First-principles data

When delafossite AlCuO2 (R-3m, #166) is calculated with WC, the average electron effective mass is 0.64 m_0. We ran GGA-PBE on orthorhombic MoPtS4 (Imma, #74) (remark: doubtful: it includes the strain energy of another functional's geometry) and found that its formation energy is -0.33 eV/atom.